At the DFT-r2SCAN level, Mg2Pd2Zn15 [#166] shows a R(450 nm) of 73 %, a R(550 nm) of 74 %, a R(633 nm) of 76 % and a R(650 nm) of 76 %.

At the DFT-r2SCAN level, CrCo2InC [#123] shows a R(450 nm) of 40 %, a R(550 nm) of 45 %, a R(633 nm) of 50 % and a R(650 nm) of 51 %.

According to DFT-r2SCAN, zinc blende CoN has a R(450 nm) of 62 %, a R(550 nm) of 66 %, a R(633 nm) of 69 % and a R(650 nm) of 69 %.

According to DFT-r2SCAN, Ti2TlC [#194] has a R(450 nm) of 45 %, a R(550 nm) of 53 %, a R(633 nm) of 54 % and a R(650 nm) of 54 %.

At the DFT-r2SCAN level, Ag2Se [#225] shows a R(450 nm) of 23 %, a R(550 nm) of 26 %, a R(633 nm) of 30 % and a R(650 nm) of 31 %.

According to DFT-r2SCAN, BaSr3Mg8 [R3m] has a R(450 nm) of 49 %, a R(550 nm) of 73 %, a R(633 nm) of 78 % and a R(650 nm) of 78 %.

According to DFT-r2SCAN, V2WFe [#123] has a R(450 nm) of 57 %, a R(550 nm) of 60 %, a R(633 nm) of 61 % and a R(650 nm) of 61 %.

At the DFT-r2SCAN level, Sr2Pd6GaSn [#12] shows a R(450 nm) of 57 %, a R(550 nm) of 52 %, a R(633 nm) of 49 % and a R(650 nm) of 49 %.

At the DFT-r2SCAN level, LaPt4GaAl2 [#166] shows a R(450 nm) of 47 %, a R(550 nm) of 63 %, a R(633 nm) of 66 % and a R(650 nm) of 67 %.

According to DFT-r2SCAN, ZrSnS2 [#166] has a R(450 nm) of 43 %, a R(550 nm) of 40 %, a R(633 nm) of 48 % and a R(650 nm) of 48 %.

According to DFT-r2SCAN, YZr2Zn6 [#191] has a R(450 nm) of 39 %, a R(550 nm) of 46 %, a R(633 nm) of 52 % and a R(650 nm) of 53 %.

According to DFT-r2SCAN, Y2RhIrSi2 [Pmc21] has a R(450 nm) of 41 %, a R(550 nm) of 44 %, a R(633 nm) of 41 % and a R(650 nm) of 42 %.